formula, space group, case, method, remark, result
"Li+V co-substituted rocksalt AlN (cation-site fractions: 4.17% Li, 4.17% V)", -, "stress-free, one quasi-random Al44Li2V2N48 cell", DFT (r2SCAN), the same calculation in HSE06 missed its lab check, calculated electronic band gap (counting any defect levels) 0.8 eV
"Sr-doped, O-deficient tetragonal Hf0.5Zr0.5O2 (P42/nmc) with Sr on 6.25% of cation sites and compensating vacancies on 3.12% of O sites", -, "clamped to the polar phase's (111) plane at 0% biaxial strain, in its own lowest orientation, one quasi-random Hf15Zr15Sr2O62 cell", DFT-PBEsol, "not checked against measurements; the tetragonal cell is distorted, and is tetragonal only on average", shortest lattice parameter of the pseudocubic cell 5.120 angstrom; intermediate pseudo-cubic cell parameter 5.132 angstrom; longest pseudocubic lattice constant 5.146 angstrom
dinickel silicide, Pnma, vacancy on the Si sublattice, RPBE + transition-state theory with r2SCAN vibrations, the same calculation in r2SCAN missed its lab check on diffusion in compounds; a lower path may exist, log10 of the defect diffusion coefficient along the a axis in cm²/s at 300 °C -17.6
Mn adatom on Mo(110), -, -, RPBE, the same calculation in r2SCAN+rVV10 missed its lab check on metal adatoms, atomic adsorption energy with respect to the isolated atom (negative means binding) -2.840 eV
amorphous Al2O3 between Ru(0001) electrodes, -, Al atom (bonded to 5 O at 1.77 to 1.98 Å; 3.7 Å into the amorphous Al2O3 from the electrode's outer plane) in a stack, PBEsol ΔSCF on r2SCAN geometries, "atoms' shifts narrowly missed their lab check; one small model of the interface; the stack has a lower, rebuilt form; the oxide's binding energies are probably too high", "Al 2p binding energy relative to the Fermi level, calibrated to one measured line 74.65 eV"
the reaction CH3CH* → CH3C* + H* on Al-terminated θ-CuAl2(001), -, -, RPBE//rev-vdW-DF2, the surface itself rearranges, reaction barrier measured from the adsorbed reactant 1.35 eV
gaseous SnCl2(NMe2)2, -, name: dichlorobis(dimethylamido)tin, B2GP-PLYP-D3(BJ)//ωB97X-D3(BJ), not checked against measurements, vertical IP 8.59 eV; ionization energy (adiabatic) 7.82 eV; electron affinity (adiabatic) 1.53 eV; negative-ion vertical detachment energy 2.74 eV
oxidation by H2O2 in water of the Si–Ge bond in SiGe under native oxide (modeled as a Si(OSiH3)3-GeH3 cluster), -, "3 further explicit waters, etchant at 1 mol/L, a second alternative to the lowest path found, one-step oxidation", LC-ωPBE-D3(BJ)/SMD//B3LYP-D4, this method missed its lab check; ωB97M-V's barriers for Ge and SiGe are far above those from measured etch rates, "overall free-energy barrier ΔG‡ (25 °C, largest climb from the reactants or any earlier minimum) 139.3 kJ/mol"